DFT results

famatinite Ga3AlAs4, (100) in-plane biaxial strain of +1.5% | DFT-r2SCAN | energy relative to the unstrained cell 3.625 meV/atom | mean in-plane stress, positive in tension 1.727 GPa
SnCSi2O8 [No. 5], ε_biax = -2.25% in the (001) plane, all other strains zero | MACE-MPA-0 (machine-learned potential) | energy relative to the unstrained cell 2.788 meV/atom | mean in-plane stress, positive in tension -1.691 GPa
NiAs-type MoN [P63/mmc], +6.75% shear strain between [1-100] and [11-20] | MACE-MPA-0 (machine-learned potential) | energy relative to the unstrained cell 27.02 meV/atom | shear stress 12.73 GPa
Co3Al5 [No. 6], (001) in-plane biaxial strain of +2% | PET-OMat-S (machine-learned potential) | energy relative to the unstrained cell 8.577 meV/atom | mean in-plane stress, positive in tension 5.054 GPa
SnGe [No. 12], (010) in-plane biaxial strain of +4.5% | PET-OMat-S (machine-learned potential) | energy relative to the unstrained cell 17.59 meV/atom | mean in-plane stress, positive in tension 0.691 GPa
MoW3S2Se6, 2D form, +3% equibiaxial in-plane strain | LAK | energy relative to the unstrained cell 25.69 meV/atom | mean in-plane stress, positive in tension 4.137 N/m
Cu6In3Al2GaO12 [P-31m], +2% biaxial strain in the (0001) plane | DFT-PBE | energy relative to the unstrained cell 5.142 meV/atom
MnO2 [No. 102], +1% axial strain along [110] at fixed cross-section | PET-OMat-S (machine-learned potential) | energy relative to the unstrained cell 1.230 meV/atom | uniaxial stress, positive in tension 3.902 GPa
CoCrGe2 [No. 4], uniaxially strained by -2% along [001] | PET-OMat-S (machine-learned potential) | energy relative to the unstrained cell 2.899 meV/atom | uniaxial stress, positive in tension -3.636 GPa
GeSiO4 [No. 65], uniaxially strained by +1% along [100] | DFT-PBEsol | energy relative to the unstrained cell 1.143 meV/atom | uniaxial stress, positive in tension 4.709 GPa
BaPO3 [No. 14], +3% axial strain along [100] at fixed cross-section | PET-OMAD-S (machine-learned potential) | energy relative to the unstrained cell 2.965 meV/atom | uniaxial stress, positive in tension 1.756 GPa
Co4Hf4Si7 [No. 139], (001) in-plane biaxial strain of -1% | PET-MAD-S 1.6 (machine-learned potential) | energy relative to the unstrained cell 3.461 meV/atom | mean in-plane stress, positive in tension -4.140 GPa
rutile GeO2 [No. 136], ε_biax = +2% in the (001) plane, all other strains zero | CHGNet 0.3.0 (machine-learned potential) | energy relative to the unstrained cell 7.974 meV/atom | mean in-plane stress, positive in tension 5.916 GPa
MgZnO2 [No. 156], uniaxially strained by -1.5% along [0001] | DFT-PBEsol | energy relative to the unstrained cell 0.920 meV/atom | uniaxial stress, positive in tension -1.478 GPa
FeCo4 [No. 12], uniaxially strained by +2% along [100] | PET-OMat-S (machine-learned potential) | energy relative to the unstrained cell 3.726 meV/atom | uniaxial stress, positive in tension 5.204 GPa
Sn2Ge2SSe3 [No. 166], (0001) in-plane biaxial strain of +2.4% | DFT-PBEsol | energy relative to the unstrained cell 7.117 meV/atom | mean in-plane stress, positive in tension 2.096 GPa
Pb2ZrTiO6 [No. 25], (001) in-plane biaxial strain of -0.5% | DFT-PBE | energy relative to the unstrained cell 0.265 meV/atom | mean in-plane stress, positive in tension -0.480 GPa
ZB InAs, +2% axial strain along [111] at fixed cross-section | DFT-PBE | energy relative to the unstrained cell 3.373 meV/atom | uniaxial stress, positive in tension 1.785 GPa
CdZn2O3 [No. 8], uniaxially strained by +2% along [010] | DFT-PBEsol | energy relative to the unstrained cell 1.265 meV/atom | uniaxial stress, positive in tension 1.655 GPa
delafossite CuInO2, (10-10) in-plane biaxial strain of +1% | PET-OMat-S (machine-learned potential) | energy relative to the unstrained cell 2.135 meV/atom | mean in-plane stress, positive in tension 2.391 GPa
hexagonal GeSb4Te7 [P-3m1], +2.4% biaxial strain in the (0001) plane | r²SCAN+rVV10 | energy relative to the unstrained cell 8.527 meV/atom | mean in-plane stress, positive in tension 1.751 GPa
AuPb4 [Ccce], +4.5% shear strain between [100] and [001] | PET-MAD-S 1.6 (machine-learned potential) | energy relative to the unstrained cell 2.833 meV/atom | shear stress 0.684 GPa
PtAl2 [I4/mmm], -2% biaxial strain in the (001) plane | EAM (force field) | energy relative to the unstrained cell 4.657 meV/atom | mean in-plane stress, positive in tension -2.268 GPa
tetragonal perovskite BaTiO3, +2.4% axial strain along [110] at fixed cross-section | rigid-ion Morse (force field) (remark: doubtful) | energy relative to the unstrained cell 6.747 meV/atom | uniaxial stress, positive in tension 6.834 GPa